Simulation summary

Al3PtNi2 in P-3m1; r²SCAN; volume: 12.7 Å³ per atom
TiHf2KN4 in R-3m; r²SCAN; volume: 12.7 Å³ per atom
ZrPr2S5 in Pnma; r²SCAN+rVV10; volume: 21.6 Å³ per atom
VTaAl2N4 in Pmmn; r²SCAN; volume: 8.9 Å³ per atom
HfAl18Zn10MgO40 in C2/m; r²SCAN; volume: 9.7 Å³ per atom
Ca3Dy2O6 in C2/m; r²SCAN; volume: 15.0 Å³ per atom
CdMgAgTlSe4 in P-42c, non-spin-polarized; r²SCAN; volume: 28.4 Å³ per atom
GaSc31Se32S16 in C2/m; r²SCANh; volume: 23.1 Å³ per atom
Sn2Ga3Ni4 in I4/mmm; GGA-PBEsol; volume: 14.6 Å³ per atom
Mo4K3O12 in R-3; r²SCAN+U; volume: 17.9 Å³ per atom
Mg2YNaS4 in P2/c; r²SCAN; volume: 19.9 Å³ per atom
calcium ferrate(VI) in I41/a; r²SCAN+U; volume: 12.2 Å³ per atom